## Si2H6 adsorbed at the bare (010) face of β-Ga2O3, coverage 0.73 per nm², reacted: split into Si2H5 (on O) and H (on Ga), 1 Si-H bond opened
RPBE-D3//r²SCAN+rVV10 results
remark: not checked against measurements; the surface is metastable, as it has a lower form; other products may be lower
adsorption energy with surface reaction, referenced to the gas-phase molecule (exothermic negative): -2.18 eV